DFT results

Formula  Case  Method  Remark  Result
reaction of GeH₃NH₂ with NH₃ to form GeH₂(NH₂)₂ and H₂ in the gas phase  -  transition-state theory with Eckart tunneling on ωB97M-V//ωB97X-D3(BJ)  this method missed its lab check on rates  log10 k_HPL at 100 °C (k in cm³/molecule/s) -38.5; log10 k_HPL at 200 °C (k in cm³/molecule/s) -33.4; log10 k_HPL at 300 °C (k in cm³/molecule/s) -29.9; log10 k_HPL at 400 °C (k in cm³/molecule/s) -27.4
free-standing (111) slab of monoclinic (P21/c) HfO₂ with 6 cation layers  bare, doped with 1 La for Hf and 1 interstitial H per 49 Å² cell, dopants in the middle layers  r2SCAN+rVV10  not checked against measurements  dopant formation energy with H₂O and hexagonal La₂O₃ as sources and monoclinic HfO₂ as sink 0.927 eV per La; absolute change in vacuum-level offset upon doping 0.05 eV
baddeleyite (zirconia)  Cl atom occupying an O lattice site next to a Nb atom occupying a Zr lattice site (ClO–NbZr), charge -1, spin 1/2, on the O site with 3 Zr at a mean 2.09 Å, about C1 symmetry, nucleus: Zr with 7 O at 2.06 to 2.30 Å, 3.4 Å from the atom with the most spin  HSE  -  integrated spin magnetization in the atom's Voronoi volume 0.001 electrons; atomic s spin population ρs (PAW sphere) 0.001 electrons; Nd↑ − Nd↓ in the atom's PAW sphere 0.001 electrons
gas-phase reaction of PtCl₂(CO) with HF giving the oxidative-addition product PtHCl₂F(CO)  -  r2SCAN-D4//ωB97X-D3(BJ)  the same calculation in ωB97M-V missed its lab check on transition metals' reaction enthalpies; a species has a lower, rearranged form  enthalpy change from reactants to products at 298 K 32.9 kJ mol⁻¹